Calculations on a vacuum-separated ZrO2 (010) slab containing 7 cation layers and constructed from the monoclinic structure (space group P21/c) (clean surface) with one-shot HSE06 on r2SCAN+rVV10 orbitals and geometries (remark: not checked against measurements) yield a surface energy (mean of both faces) of 1.33 J/m² and an energy relative to the bulk monoclinic (P21/c) phase of 317.5 meV per cation.
Calculations on a free-standing (001) film of 6 cation layers cut from monoclinic (P21/c) HfO2 (with 1 HF taken up on each face per 26 Å² cell) with r2SCAN on r2SCAN+rVV10 geometries (remark: not checked against measurements) yield a surface energy (mean of both faces, relative to the crystal and free HF at 0 K) of 0.18 J/m², an energy relative to the bulk monoclinic (P21/c) phase and free HF at 0 K of 49.7 meV per cation and an energy change from the bare film (per HF taken up, negative if favorable) of -2.610 eV.
Calculations on an antipolar Pbca Hf0.5Zr0.5O2 (210) slab in vacuum (5 cation layers) (bare slab with cations ordered in alternating Hf and Zr planes, Miller indices for a 10.0 × 5.2 × 5.1 Å cell) with r2SCAN on r2SCAN+rVV10 geometries (remark: not checked against measurements) yield a surface energy (mean of both faces) of 1.80 J/m², an energy relative to the bulk monoclinic (P21/c) phase of 866.0 meV per cation, an energy of the crystal that it was cut from relative to the bulk monoclinic (P21/c) phase of 41.3 meV per cation and a magnitude of the difference between its faces' vacuum levels of 0.20 eV.
With optB88-vdW//rev-vdW-DF2, we obtain for the (11-21) surface of Al3Ni2 [P-3m1] (outer planes as cut: Al/Ni/Al/Al at depths of 0.0/0.3/0.7/1.2 Å, axes: 4.0 × 4.0 × 4.9 Å) (remark: not checked against measurements) a surface energy (at mid-range chemical potentials) of 1.88 J/m².
With r2SCAN+rVV10//rev-vdW-DF2, we obtain for the (211) surface of Al2Cu [I4/mcm] (outer planes as cut: Al/Al/Al/Al at depths of 0.0/0.3/0.4/0.7 Å, axes: 6.0 × 6.0 × 4.9 Å) (remark: not checked against measurements; in this method the crystal is unstable against its neighbouring phases) a surface energy (at mid-range chemical potentials) of 1.28 J/m².